First-principles data

hybrid DFT (HSE06) run on an O vacancy with added N near the interface of monoclinic HfO2(001) on amorphous SiO2, 0.6 Å into the amorphous SiO2 from interface 1 (remark: one site in one model) finished: net spin moment, q = 0 = 1 μ_B, nearest-neighbor distance of the N atom, to Si, charge state 0 = 1.689 Å, atomic charge of N in the intrinsic atomic orbital basis, charge state 0 = -0.74 e, max. Hirshfeld spin per atom (N, q = 0) = 0.72 μ_B
RPBE-D3(0) on r2SCAN+rVV10 geometries run on one HCl molecule on free-standing monolayer 1H-MoS2 with a hole of one ring (three Mo and three S columns), dissociated and chemisorbed (remark: one such state, which may not be the lowest) finished: total spin moment Ms = 2 μ_B
hybrid DFT (HSE06) run on C_Si + F near the 4H-SiC/SiO2 interface (polar faces), 0.8 Å into the 4H-SiC from interface 1, the Si face, (0001), of 4H-SiC against SiO2 (remark: one site in one model) finished: net spin moment, q = 0 = 1 μ_B, max. Hirshfeld spin per atom (C, q = 0) = 0.65 μ_B
hybrid DFT (HSE06) run on W on Ga's site with added F near the interface of amorphous HfO2 on amorphous InGaZnO4, 2.8 Å into the amorphous InGaZnO4 from interface 1 (remark: one site in one model; its depth differs with its charge) finished: net spin moment, q = +2 = 0.00 μ_B
hybrid DFT (HSE06) run on interstitial O near the interface of amorphous HfO2 on amorphous In3GaZn2O8, 0.5 Å into the amorphous In3GaZn2O8 from interface 2, bonded to 1 Hf + 1 O + 2 Zn at charge 0, bonded to 2 Hf + 1 Zn at charge -2 (remark: one site in one model; the defect moves or rebonds away from this site) finished: net spin moment, q = -1 = 1 μ_B, nearest-neighbor distance of the O atom, to Zn, charge state -1 = 1.983 Å, atomic charge of O in the intrinsic atomic orbital basis, charge state -1 = -0.87 e, max. Hirshfeld spin per atom (O, q = -1) = 0.61 μ_B
hybrid DFT (HSE06) run on H-decorated O vacancy near the interface of amorphous SiO2 on amorphous InGaZnO4, 3.1 Å into the amorphous InGaZnO4 from interface 2 (remark: one site in one model) finished: net spin moment, q = +1 = 0.00 μ_B, nearest-neighbor distance of the H atom, to Zn, charge state +1 = 1.789 Å, atomic charge of H in the intrinsic atomic orbital basis, charge state +1 = -0.30 e
hybrid DFT (HSE06) run on Se_N at an interfacial N dangling bond with three Ga back-bonds in SiO2 on the polar faces of GaN, 1.0 Å into the GaN from interface 2, the N face, (000-1), of GaN against SiO2 (remark: one site in one model; its depth differs with its charge) finished: net spin moment, q = +2 = 0.00 μ_B, nearest-neighbor distance of the Se atom, to O, charge state +2 = 1.843 Å, atomic charge of Se in the intrinsic atomic orbital basis, charge state +2 = 0.51 e
hybrid DFT (HSE06) run on H-containing N_Si complex near the SiO2/Si(001) interface (model no. 3), 0.8 Å into the amorphous SiO2 from interface 1 (remark: one site in one model) finished: net spin moment, q = 0 = 0.00 μ_B
hybrid DFT (HSE06) run on a Ge dangling bond (backed by two Ge and one O) with As in place of the Ge near the interface of GeO2 on Ge(001), 0.8 Å into the Ge from interface 1 (remark: one site in one model) finished: net spin moment, q = 0 = 0.00 μ_B, nearest-neighbor distance of the As atom, to O, charge state 0 = 1.758 Å, atomic charge of As in the intrinsic atomic orbital basis, charge state 0 = 0.57 e
hybrid DFT (HSE06) run on interstitial H near the interface of amorphous SiO2 on β-Ga2O3(010), 0.6 Å into the amorphous SiO2 from interface 2, bonded to 1 O at charge +1, bonded to 1 Ga at charge -1 (remark: one site in one model) finished: net spin moment, q = 0 = 1 μ_B, nearest-neighbor distance of the H atom, to Ga, charge state 0 = 1.538 Å, atomic charge of H in the intrinsic atomic orbital basis, charge state 0 = -0.13 e, max. Hirshfeld spin per atom (O, q = 0) = 0.53 μ_B
hybrid DFT (HSE06) run on As_Si substituent at a Si dangling-bond site with three N back-bonds near the Si3N4/polar-GaN interfaces, 5.1 Å into the amorphous Si3N4 from interface 2, the N face, (000-1), of GaN against Si3N4 (remark: one site in one model) finished: net spin moment, q = -2 = 0.00 μ_B, nearest-neighbor distance of the As atom, to N, charge state -2 = 1.888 Å, atomic charge of As in the intrinsic atomic orbital basis, charge state -2 = 0.35 e
hybrid DFT (HSE06) run on an O vacancy with 2 N in place of 2 O beside it near the interface of orthorhombic Hf0.5Zr0.5O2(100) on amorphous SiO2, 0.7 Å into the orthorhombic Hf0.5Zr0.5O2 from interface 1 (remark: one site in one model; involves a charge at which two N have bonded as N2 or its anion; the defect moves or rebonds away from this site) finished: net spin moment, q = +3 = 1 μ_B, max. Hirshfeld spin per atom (N, q = +3) = 0.40 μ_B